Calculations on Al₂CS (I-42d) with PET-OMat-S (machine-learned potential) yield a shear modulus (VRH average) of 68.08 GPa, a Young's modulus (Voigt–Reuss–Hill average) of 169.6 GPa, an elastic modulus C11 of 173.7 GPa, an elastic modulus C12 of 75.74 GPa, an elastic modulus C13 of 83.75 GPa and an elastic modulus C33 of 167.5 GPa.